DFT results

Task: estimate the transition-state theory on HSE06-D3(BJ)//r²SCAN+rVV10 with a ωB97M-V cluster correction result for the etch step (*Si)(*SiH)2Si(OH) + HF(g) → (*Si)(*SiH)SiF(OH) + *SiH2 (HF breaking the Si-Si chain bond) on Si(110) with a monolayer of H (one on each outermost Si atom) (1.25 nm² slab model) (remark: r2SCAN+rVV10 missed its lab check on barriers).
Answer: log10(r/s⁻¹) for barrier crossing per vacant site from the gas at 1 Torr and 25 °C -24.0, log10(r/s⁻¹) for barrier crossing per vacant site from the gas at 1 Torr and 250 °C -12.5, log10(r/s⁻¹) for barrier crossing per vacant site from the gas at 1 Torr and 600 °C -6.3, log10 of the rate constant in s⁻¹ for reaction from the adsorbed state at 25 °C -21.0, log10 of the rate constant in s⁻¹ for reaction from the adsorbed state at 250 °C -6.9 and log10 of the rate constant in s⁻¹ for reaction from the adsorbed state at 600 °C 0.6